Computed values

* P3221 SiO2(10-10) on F-43m BN(110): r2SCAN+rVV10 with HSE06 band edges valence band step from BN to SiO2 -2.16 eV, conduction band step from BN to SiO2 -0.08 eV
* CaCl2 (100)/WS2 (0001) heterointerface: r2SCAN+rVV10 with HSE06 band edges valence band step from WS2 to CaCl2 -3.37 eV, conduction band step from WS2 to CaCl2 2.18 eV
* Sc3Si5 in contact with Si (100), with Al segregation: r2SCAN areal energy density of the interface 0.88 J m-2
* InxGa1−xAs (x = 0.375)/GaAs heterojunction, pseudomorphic on GaAs(001): HSE06+SOC conduction band step from In0.375Ga0.625As to GaAs 0.328 eV, valence band step from GaAs to In0.375Ga0.625As 0.154 eV, calculated E_g(In0.375Ga0.625As) 0.823 eV, calculated E_g(GaAs) 1.304 eV